When a Cu monovacancy in monoclinic AlCu [C2/m] (Cu 4i site having Al as its 1NN at 2.49 Å, cell setting with β = 125°) is calculated with r2SCAN + dilute-defect thermodynamics (remark: not checked against measurements), the effective formation energy at low temperature (stoichiometric crystal) is 0.44 eV. When an Os interstitial in cubic osmium monosilicide [Pm-3m] is calculated with PBEsol + dilute-defect thermodynamics (remark: not checked against measurements; a host atom left its site as it relaxed; may not be converged with the cell's size), the effective formation energy at low temperature (stoichiometric crystal) is 9.20 eV. We ran PBEsol + dilute-defect thermodynamics on Si vacancy in Mo5Si3 [I4/mcm] (the 8h Si site) (remark: not checked against measurements) and found that its effective formation energy at low temperature (stoichiometric crystal) is 2.30 eV. We ran PBEsol + dilute-defect thermodynamics on a Nb monovacancy in hexagonal niobium disilicide [P6222] (remark: not checked against measurements) and found that its effective formation energy at low temperature (stoichiometric crystal) is 2.48 eV. We ran RPBE + dilute-defect thermodynamics on Si on Mo's site in Mo3Si [Pm-3n] (remark: not checked against measurements) and found that its effective formation energy at low temperature (stoichiometric crystal) is 1.73 eV. When a La monovacancy in tetragonal lanthanum disilicide [I41/amd] is calculated with RPBE + dilute-defect thermodynamics (remark: not checked against measurements), the effective formation energy at low temperature (stoichiometric crystal) is 0.75 eV. We ran PBEsol + dilute-defect thermodynamics on a Hf interstitial in orthorhombic AlHf [Cmcm] (forcing a single Al atom off its regular site) (remark: not checked against measurements; may depend on the cell's size) and found that its effective formation energy at low temperature (stoichiometric crystal) is 3.86 eV. We ran PBEsol + dilute-defect thermodynamics on antisite Si on the Pt sublattice in tetragonal diplatinum silicide [I4/mmm] (remark: not checked against measurements) and found that its effective formation energy at low temperature (stoichiometric crystal) is 2.73 eV.